DFT results

monoclinic YAl3N4 [Cm, No. 8], P replacing Al (P_Al), chemically ordered alloy, 2a site, 4 N neighbors, mean bond length 1.96 Å by DD-RSH-CAM (remark: this charge state isn't settled) -> closest phosphorus–nitrogen distance, charge state -3 1.76 angstrom, magnitude of the P displacement from its lattice site for defect charge -3 0.80 angstrom, closest phosphorus–nitrogen distance, charge state -4 1.84 angstrom, magnitude of the P displacement from its lattice site for defect charge -4 0.91 angstrom
dissociation of cyclo[CH(SiH3)CHCHCHCH]* into cyclo[CH(SiH2)CHCHCHCH]* and H* on the Si-terminated PtSi(011) surface (axes b < a < c) by harmonic transition-state theory on RPBE//rev-vdW-DF2 (remark: DFT didn't follow the whole path) -> log10 k_fwd (s⁻¹) at 200 °C 3.8, log10 k_fwd (s⁻¹) at 300 °C 5.2, log10 k_fwd (s⁻¹) at 400 °C 6.2, log10 of the reverse rate constant in s⁻¹ at 300 °C, per site at unit coverages 0.5, log10 of the reactive sticking coefficient at 300 °C -5.5
Sr3Ti2O7 in the Ruddlesden-Popper structure with 1 substitutional Hf on the Ti sublattice per 2-formula-unit cell, stress-free, space group C2, the ideal Ruddlesden-Popper cell's axes a ≤ b by r2SCAN+rVV10 (remark: not checked against measurements; includes local shifts around the defects) -> mean polar off-centring of titanium along the a axis 0.000 angstrom, mean polar displacement Δ_Ti along b 0.000 angstrom, mean polar off-centring of titanium along the c axis 0.008 angstrom
anatase TiO2 with 1 Mg for Ti and 1 W for Ti in 8 formula units, lowest arrangement found, stress-free, space group P-42m, the ideal anatase cell's axes a ≤ b by GGA-PBEsol (remark: not checked against measurements) -> unit cell parameter a 3.779 angstrom, lattice constant b 3.779 angstrom, unit-cell dimension c 9.691 angstrom, V/f.u. 34.60 Å^3
silicon nitride cluster model Si(NH2)F2-N(SiH3)2 at the first transition state of its H3PO4-facilitated Si–N hydrolysis in water, 3 further explicit waters, etchant at 1 mol/L, associative path; at this point: Si-O forms by B3LYP-D4/C-PCM -> length of the Si–N bond to the leaving group 1.707 angstrom, absolute value of the imaginary frequency 67 cm^-1, Si-O distance (forming bond) 2.481 angstrom, ∠(incoming group···central atom–leaving group) 81 °
single Ag adatom at a densely packed step edge of Cu(100) by RPBE (remark: the same calculation in r2SCAN+rVV10 missed its lab check on metal adatoms) -> adatom adsorption energy at the lower step edge, referenced to the isolated atom (negative if bound) -2.156 eV
H-covered Si(001)-2×1, reaction Cl(g) + H* → HCl(g) (abstraction by a radical) at a surface Ge atom next to Si, 2.36 nm² cell by HSE06-D3(BJ)//r2SCAN+rVV10 with a ωB97M-V cluster correction (remark: not checked against measurements) -> energy change on going from the separated reactants to the separated products -1.35 eV, reaction energy from separated reactants to adsorbed products, before desorption -1.55 eV, energy of desorption of the gaseous product 0.19 eV
complex formation in water (SO4²⁻ + [Al(H2O)6]³⁺ ⇌ [Al(SO4)(H2O)5]⁺ + H2O), ligand, in any protonation state: sulfate by ωB97M-V/SMD//B3LYP-D4 with 12 explicit outer waters plus a DLPNO-CCSD(T) correction found without them (remark: the same calculation in ωB97M-V/SMD missed its lab check; the method's mean absolute error on like measurements is 2.3 log units) -> log₁₀ K_bind (25 °C) 5.1
CH3CH2CH2(a) → CH3CHCH2(a) + H(a) on the Si-terminated (112) face of the tetragonal polymorph of WSi2 by r2SCAN+rVV10//rev-vdW-DF2 (remark: the same calculation in rev-vdW-DF2 missed its lab check; the barrier may be too low, as DFT didn't follow the whole path) -> intrinsic activation energy of the surface step, from the adsorbed reactant 1.85 eV
alpha-Al2O3, P replacing Al (P_Al), charge -3, spin 1/2, about C1 symmetry, nucleus: Al with 3 O at 1.79 Å, 2.31 Å from the atom with the most spin by PBEsol on HSE06 geometries (remark: this charge is never the stable one) -> e²qQ/h of ²⁷Al 5.38 MHz, local spin population from Voronoi analysis 0.000 electrons
2H-MoS2 [P63/mmc], Ce on Mo's site by HSE (remark: not checked against measurements) -> zero-phonon line energy E_ZPL for capture of an electron by the defect with charge -1 0.73 eV, relaxation energy E_rel (electron capture, initial charge -1) 0.02 eV, vertical emission energy for radiative electron capture by the -1 state 0.70 eV, emission FWHM at 300 K for electron capture in charge state -1 0.08 eV
SiI2OCH(CH3)2 on the Si-terminated C49-TiSi2(021) surface (a < c < b) by r2SCAN+rVV10//rev-vdW-DF2 (remark: the same calculation in rev-vdW-DF2 missed its lab check) -> formation energy w.r.t. CH4(g), H2O(g), SiH4(g), HI(g) and H2(g) -1.30 eV